compound	functional	remark	base-10 logarithm of the doping limit per cm³
crystal of SnSe with lithium doping of 10^20.1 per cm³, thermally annealed at 275 °C following 400 °C growth at anion share 1 under hydrogen at 10^−2.5 bar	VASP (PBEsol with hybrid band edges)	in holes, at the solubility limit	19.45
Si, doped with 10^19.45 cm⁻³ B, grown at 1200 °C	VASP (PBEsol with hybrid band edges)	in holes, at the solubility limit	19.95
ZnTe co-doped with 10^18.9 cm⁻³ P and 10^17.5 cm⁻³ S and grown at 900 °C with an anion share of 0.5	VASP (PBEsol with hybrid band edges)	in holes, at the solubility limit	18.92
GaSe with Zn impurities at 10^17.9 cm⁻³, grown at 900 °C under conditions corresponding to 0.7 on a scale from anion-poor (0) to anion-rich (1)	our DFT code (r2SCAN)	in holes, at the solubility limit	17.96
MoSe2, doped with 10^15.8 cm⁻³ As, grown at 1100 °C with anion share 0.7	VASP (PBEsol with hybrid band edges)	in holes, at the solubility limit	17.46
GaSb with 40% AlSb, doped with 10^19.33 cm⁻³ Zn, grown at 700 °C with anion share 0.6 and 10^−3 bar of hydrogen, annealed at 350 °C	VASP (PBEsol with hybrid band edges)	in holes, at the solubility limit	20.13
crystal of ZnTe with arsenic doping of 10^18.1 per cm³, thermally annealed at 500 °C following 1000 °C growth at anion share 0.23 under hydrogen at 10^−1 bar	VASP (PBEsol with hybrid band edges)	in holes, at the solubility limit	19.52
Ga-doped (10^18.7 cm⁻³) GeSi with x_Si = 50% and a growth temperature of 900 °C	VASP (PBEsol)	in holes, at the solubility limit	20.68